Computed values

ωB97X-D3(BJ) gives gaseous SnF4(SMe2) (name: (dimethyl sulfide)tetrafluorotin) a shortest distance from the central tin atom to a ligand fluorine atom of 1.896 Å, a longest centre–ligand distance r$_{max}$(Sn–F) of 1.914 Å, a distance between the tin and sulfur atoms of 2.579 Å, a narrowest F–Sn–F angle of 97 deg, a widest angle at tin between two Sn–F bonds of 125 deg and a minimum F-Sn-S angle of 81 deg.